Simulation summary

A Ga atom (bonded to 6 O; 2.80 Å from the defect) at interstitial H (charge -1; as a hydroxyl; nearest metals Zn at 2.5 Å, Ga at 2.8 Å, In at 2.9 Å, Zn at 3.0 Å and Ga at 3.1 Å) in a-InGaZnO4 cooled at a rate of 270 × 10¹² K/s was studied in HSE06 on r²SCAN geometries (remark: such values missed their lab check; a learned potential made the glass; metals trap two of the electrons, and in HSE06 such forms are almost never as stable as charge +1; includes a lasting rearrangement of the glass), where its quadrupole interaction constant C_Q of the ⁷¹Ga nucleus equals -21.4 MHz.